First-principles data

[ωB97M-V//ωB97X-D3(BJ)] the gas-phase protolysis Sc(MeCp)3 + CH3OH → Sc(CH3O)(MeCp)2 + MeCpH, MeCpH: 1-methylcyclopentadiene (remark: this method missed its lab check on activation energies): activation enthalpy ΔH‡ at 298 K for the singlet pathway from isolated reactants = -31.5 kJ mol⁻¹
[DFT (r2SCAN)] a-InGaZnO (In:Ga:Zn = 2:1:3), O atom (bonded to 2 In and 2 Zn; 2.84 Å from the defect) at an O vacancy holding one H (charge -1; as H on metal; the missing O was bonded to 1 Ga and 3 Zn; nearest metals Ga at 1.8 Å, Zn at 1.9 Å, Zn at 2.5 Å, Zn at 2.9 Å and Zn at 3.3 Å) (remark: such values missed their lab check; a learned potential made the glass; it may ionize in a larger cell; metals trap two of the electrons, and in HSE06 such forms are almost never as stable as charge +1): ¹⁷O quadrupole coupling constant (C_Q) = -2.45 MHz, ηQ = 0.83
[r2SCAN+rVV10//rev-vdW-DF2] reaction Ru(Me-amd)2(CO)2* → Ru(Me-amd)(CO)2* + Me-amd* on Al-terminated RuAl(100) precovered with 13.6 H per nm², 1.61 nm² cell, Me-amd: N,N'-dimethylacetamidinate (remark: the same calculation in rev-vdW-DF2 missed its lab check on clean surfaces' barriers; the barrier may be far too high, as the path may not begin at the reactant's lowest pose; any barrier to entering the layer is left out; DFT didn't follow the whole path): transition-state energy referenced to the vapour-phase reactant = -2.55 eV
[r2SCAN with HSE06 band edges] YAG (Y3Al5O12) in Ia-3d, Ni on Y's site (remark: this method missed its lab check on levels): zero-phonon line for electron capture in charge state 0 = 4.44 eV, Franck-Condon shift dFC for capture of an electron by a center of charge 0 = 0.82 eV, average phonon energy for electron capture in charge state 0 = 68 meV, Huang–Rhys factor (lower bound) for electron capture in the 0 charge state = 12.0, classical electron capture barrier for charge state 0 = 4.02 eV, emission FWHM at 300 K for electron capture in charge state 0 = 0.60 eV
[r2SCAN molecular dynamics] initially bare Si(100), with buckled dimers (p(2×2)), then modified (added HBr: 3.4 per nm²), recoil ejection of SiBr from the surface, kick along the outward normal to the group SiBr as a whole, which has 3 Si-Si bonds to the surface and whose Si lies 2.07 Å below the highest atom, 1.18 nm² cell at 0 K (remark: not checked against measurements; it's so stretched that it may come apart): estimated residual outward kinetic energy of SiBr after escape, for a recoil energy of 19.03 eV = 7.70 eV
[DFT (PBEsol)] HfO2 (amorphous, F coverage 6.7 nm⁻²), band of the antisymmetric Hf-F stretch of F bonded to two Hf (one mode per cell), supercell cross-section 1.2 nm² (remark: such values missed their lab check in r2SCAN+rVV10; one small patch, and a learned potential made the glass): harm. freq. = 377 1/cm
[r2SCAN+rVV10 with HSE06 band edges] α-bismuth selenide, substitutional sodium on the bismuth site (Na(Bi)), at the chemical-potential limit giving the lowest formation energy, Δμ(Na) = -2.33 eV, Δμ(Bi) = -1.09 eV (elemental references) (remark: not checked against measurements): formation energy at the VBM for charge state +2 = 1.85 eV, formation energy at the VBM for charge state -2 = 1.37 eV, defect formation enthalpy with the Fermi energy at midgap = 0.56 eV
[r2SCAN ΔSCF] Ti3AlC(001)/monoclinic HfO2(001)/Ti3AlC(001), O atom (bonded to 1 Al at 1.86 Å and 2 Hf at 2.03 to 2.08 Å; 3.1 Å from the defect's centre; 2.0 Å into the monoclinic HfO2(001) from the electrode's outer plane) at Si on Ti's site (in the electrode's outer plane) in a stack (remark: atoms' shifts narrowly missed their lab check; one small model of the interface; atoms move off their sites; the stack's own moments are left out; the oxide's binding energies are probably too high): Fermi-level-referenced O 1s binding energy (calibrated with one measured line) = 531.13 eV
[rev-vdW-DF2] dicobalt hexacarbonyl tert-butylacetylene adsorbed on bare TiN(111), ending in Ti, coverage 0.68 per nm², reacted: split into Co2C12H9O6 (on Ti) and H (on Ti), 1 C-H bond opened (remark: the same calculation in r2SCAN+rVV10 missed its lab check; other products may be lower): adsorption energy with surface reaction, referenced to the gas-phase molecule (exothermic negative) = -14.55 eV
[hybrid DFT (HSE06)] IGZO (InGaZnO4) in P2/m, no. 10, substitutional tin on the gallium site adjacent to a fluorine interstitial defect (Sn(Ga)–F(i)), cation-ordered structure, total magnetic moment 1 μB for q = +1 and 0 μB for q = 0 (remark: one vibration describes it poorly; such barriers missed their lab check, and real ones can be far lower): classical thermal barrier for electron capture from the 1D configuration-coordinate model, starting charge state +1 = 0.04 eV
[RPBE] Ge at the Mo(110)/TiN(111) coincidence interface with N-terminated TiN, 0.98 nm² of interface per solute atom, surface cell ratio 14:13, relative rotation 0.8°, residual TiN strain 0.2% / -2.7% (remark: not checked against measurements; an idealized interface, with no sites tried inside the TiN): E_seg at the most favorable segregation site, relative to a substitutional site in bulk Mo (negative if bound) = -0.31 eV
[r2SCAN+rVV10//rev-vdW-DF2] reaction Rh(acac)(cod)* → Rh(cyclo[CH2CH2CHCHCH2CHCHCH])(acac)* + H* on Rh(111) precovered with 5.7 NH per nm², 1.57 nm² cell, acac: acetylacetonate, cod: 1,5-cyclooctadiene (remark: the same calculation in rev-vdW-DF2 missed its lab check on clean surfaces' barriers; any barrier to entering the layer is left out; the slab's lower magnetic state isn't used): transition-state energy referenced to the vapour-phase reactant = -0.46 eV
[rev-vdW-DF2] HCOOH* dissociation to CHOH* and O* on the Ir(211) surface with 1.6 preadsorbed EtCp ligands per nm², cell cross-section 1.82 nm^2: transition-state O–C bond length for the bond being broken = 1.99 Å, rigid-slab imaginary frequency at the first-order saddle point, given as a positive number = 377 1/cm, net Bader charge on the adsorbate in the activated complex = -0.58 e, ZPE correction to the forward barrier = -0.04 eV
[DFT (r2SCAN)] amorphous Ga-Zn mixed oxide with a molar Ga-to-Zn ratio of 1:1, Ga atom (bonded to 4 O; 3.29 Å from the defect) at an O vacancy with one H 2.2 Å away (charge -1; as H on metal; the missing O was bonded to 1 Ga and 3 Zn; the metals nearest to the vacant site are Ga at 1.5 Å, Zn at 1.7 Å, Zn at 1.8 Å, Zn at 2.0 Å and Ga at 3.3 Å) (remark: such values missed their lab check; a learned potential made the glass; metals trap two of the electrons): ⁷¹Ga C_Q = -24.8 MHz, ηQ = 0.33
[harmonic transition-state theory on optB88-vdW//rev-vdW-DF2] MoP(PF3)* → MoP* + PF3* on the Mo/N-terminated β-Mo2N(001) surface (remark: the same calculation in rev-vdW-DF2 missed its lab check on barriers; an earlier saddle may be higher; further bonds break past the saddle): log10 of the forward rate constant in s⁻¹ at 200 °C = 7.2, log10 of the forward rate constant in s⁻¹ at 300 °C = 8.2, log10 of the forward rate constant in s⁻¹ at 400 °C = 8.9, log10(k_rev/s⁻¹) at 300 °C, per site at unit coverages = 11.0
[DFT (PBEsol)] scandium trialuminide (Al3Sc) in Pm-3m, no. 221, randomly placed Cl atoms on Al sites, c = 5.8/100 per lattice site, or 8% relative to Al sites only (remark: many defects may have changed form on relaxing): r.m.s. atomic displacement √⟨u²⟩ relative to the lattice sites = 0.17 Å, greatest principal strain in any simulation cell with respect to the perfect crystal of equal volume, uncertain by ≤2 points = 0.5 %
[r2SCAN+rVV10] shorted PbZr0.5Ti0.5O3-based FeCAP (P4mm phase, (001) orientation) with Au(001) electrodes, 16 cation planes thick, ending in (Zr,Ti)O2 below and PbO above, ordered alloy, fcc Au strained to fit the film, abrupt single-domain model, polarized toward the top interface (remark: not checked against measurements): out-of-plane polarization of the mid-film structure, evaluated at zero field = 75.6 μC cm⁻², strain normal to the interface at the film's mid-thickness, taking bulk with the same in-plane lattice as zero = -0.9 %, avg. out-of-plane polar cation–anion offset (bulk) = 0.42 Å
[HSE06+D3(BJ)] interstitial O atom close to the interface of amorphous HfO2 with single-layer MoS2, interface 2, depth 3.7 Å into a-HfO2, CN(Hf) = 1 and CN(O) = 1 for charge +1, CN(Hf) = 3 for charge -2 (remark: one site in one model; its depth differs with its charge; this method missed its lab check): 17O isotropic hyperfine interaction at the main spin-bearing atom, charge state +1 = -60.5 MHz
[RPBE//r2SCAN+rVV10] Cu(100) + 23.7 F/nm² (adsorbed on the bare surface), reaction F(g) → F(surface), 1.01 nm^2 surface supercell (remark: r2SCAN+rVV10 missed its lab check; a rebuilt layer, which a real surface needn't reach): avg. reaction energy, zero to current coverage = -3.20 eV
[LAK on r2SCAN geometries] amorphous In-Zn oxide (In:Zn = 1:1), O atom (bonded to 4 In; 2.95 Å from the defect) at an O vacancy holding two H (charge +2; as one H on metal and a hydroxyl; the missing O was bonded to 2 In and 2 Zn; nearest metals Zn at 1.9 Å, In at 2.1 Å, Zn at 2.6 Å, In at 3.0 Å and In at 3.6 Å) (remark: such values missed their lab check; a learned potential made the glass; the sign means little, as η is near 1): ¹⁷O quadrupole coupling constant (C_Q) = 1.89 MHz
[hybrid DFT (HSE06)] beta-gallium oxide, substitutional lead on the gallium site (Pb(Ga)), charge 0, spin 1/2, on the Ga site with 6 O at a mean 2.00 Å, about Cs symmetry, nucleus: Ga with 6 O at 1.92 to 2.08 Å, 6.13 Å from the atom with the most spin, mean of 2 alike (remark: this charge is never the stable one; the isotropic part lacks core polarization): isotropic hf interaction constant a of ⁶⁹Ga = 11.1 MHz, ⁶⁹Ga anisotropic hyperfine parameter b (A∥ = a + 2b) = 0.19 MHz
[r2SCAN+rVV10] adsorbate-free GaAs(110), etch step CH2F2(g) → CH2F (on 1 As) + F (on 1 Ga) (CH2F2 breaking its C-F bond), supercell cross-section 1.35 nm² (remark: not checked against measurements): adsorption energy of the pre-reaction complex (negative if exothermic) = -0.38 eV, E_rxn (product minus isolated reactants) = -0.97 eV
[PBE0-D3(BJ)//ωB97X-D3(BJ)] gas-phase conversion of Ga(C2H5)(CH3O)2 to Ga(CH3O)3 via protonolysis by CH3OH with release of C2H6 (remark: the same calculation in ωB97M-V missed its lab check on activation energies): activation enthalpy ΔH‡ at 298 K for the singlet pathway from isolated reactants = 55.5 kJ mol⁻¹
[ωB97X-D3(BJ)] the transition state of the gas-phase protolysis Ir(CH2CHCHCH2)Cp + N2H4 → Ir(CH2CHCHCH2)(NH2NH) + CpH, singlet path: d(H–C) of the forming bond = 1.40 Å, Mayer bond order of the developing hydrogen–carbon bond = 0.54
[ωB97M-V/C-PCM//B3LYP-D4] the aqueous cleavage of the Sc-O bond of Sc(OH)2(H2O)-OSc(OH)2(H2O) (a cluster model of Sc2O3) by HF, 3 further explicit waters, etchant at 1 mol/L, a path on which the metal first binds the new group (remark: this method missed its lab check; the change with temperature is unreliable; the metal has fewer neighbors than in many solids, so may react far more easily than its film; the metal may hold too few waters; ωB97M-V's barriers on metals are below measured ones; forms with a further bridge, which can be much lower, were left out): per-bond log10 TST rate (rate in s⁻¹) for 1 M etchant at T = 80 °C = 7.0
[PBE0-D3(BJ)//ωB97X-D3(BJ)] gas-phase dissociative electron attachment e⁻ + La(NEtMe)2(OH) → La(NEtMe)2 + OH⁻ (remark: not checked against measurements): 0 K thermochemical limit for the reaction = 3.48 eV
[PW6B95-D3(BJ)//ωB97X-D3(BJ)] gas-phase reaction Ru(cyclo[CHCHCHCHN])(EtCp) + SiH(OSiH3)3 → RuH(cyclo[CHCHCHCHN]) + Si(OSiH3)3(cyclo[C(CH2CH3)CHCHCHCH]), second reactant: a molecular model of a hydride; surface modeled: silica (remark: not checked against measurements): H(TS) − ΣH(isolated starting reactants) at 298 K for step 2 of 2 on the singlet path = 209.5 kJ mol⁻¹
[r2SCAN with semicore states] amorphous Ga-Zn oxide (Ga:Zn = 2:1), Zn atom (bonded to 4 O at 1.87 to 2.14 Å), defect-free, quenched sample 4 (remark: such values missed their lab check; a learned potential made the glass): ⁶⁷Zn quadrupolar coupling constant C_Q = 30.4 MHz
[r2SCAN on r2SCAN+rVV10 geometries] Co(0001) (clean surface), surface Co atom (bonded to 9 Co, and to O of the adsorbate; 0.1 Å above the adsorbate-free surface's top heavy atom; one of 2 alike) beside the adsorbed product of the step OH* → O* + H* (earlier: OH is adsorbed alone), adsorbed at a surface density of 1.19 × 10¹⁴ per cm² (remark: the product may have lower forms): atoms-in-molecules (AIM) charge on Co in the ground state = 0.25 e, net Bader charge of the core-ionized cobalt atom, core-hole charge included = 0.10 e, spin magnetic moment localised on the cobalt site in the ground state (GS) = 1.88 μB, on-site spin magnetic moment μs of Co (XPS final state, with core hole) = 0.56 μB
[r2SCAN+rVV10 on r2SCAN geometries] interstitial Ru in amorphous MgAl2O4, charge +2, Fermi level at the gap centre, ⟨lowest-energy site⟩ averaged over the simulation cells (remark: not checked against measurements; a learned potential made the glass): E_sol vs. bulk Ru = 4.04 eV, solution energy (atomic Ru reference) = -2.63 eV
[r2SCAN+rVV10] Pt/o-ZrO2/Pt stack in short circuit ((001)-oriented Pca2_1 film, (111)-oriented metal), single-domain slab with 8 cation planes, fcc platinum strained to fit it, atomically abrupt interfaces, polarization measured from the cubic fluorite structure (remark: not checked against measurements; the electrode is strained by up to 5.3%; an electrode reconstructed): out-of-plane electric field E_film (negative if opposed to the polarization P) = 2.3 MV/cm
[DFT (r2SCAN)] indium phosphide (InP) in F-43m, no. 216, interstitial H at the In core of the perfect 60° dislocation, Burgers vector 1/2⟨110⟩, line along ⟨110⟩, glide plane (111), core structure: glide set, with a 5/7 ring and a single period, one defect per 16.7 Å of line: d_min(H–X) in bulk, X = any neighboring atom, charge state +1 = 1.42 Å, Löwdin partial charge of H in the bulk for the +1 charge state = -0.02 e